Calculated properties

* wurtzite GaN in P6_3mc, No. 186, F–Mg complex (F_N–Mg_Ga), charge 0, spin 1/2, about C1 symmetry, nucleus: Ga with 4 N at 1.94 to 1.95 Å, 3.14 Å from the atom with the most spin: DD-PBE0 on HSE06 geometries (remark: this charge is never the stable one) nuclear quadrupole coupling constant (NQCC) of gallium-69 2.42 MHz, atomic spin population (Voronoi partitioning) 0.010 electrons